Calculated properties

r2SCAN gives copper indium diselenide (CuInSe2) (space group #115) (+2% (001) biaxial strain) a strain along the (001) plane normal of -2.646 %.
PBEsol gives a 2D slab of germanium selenide (GeSe) a frequency of the lowest Γ-point optical mode (negative values denote imaginary frequencies) of 71.79 cm-1.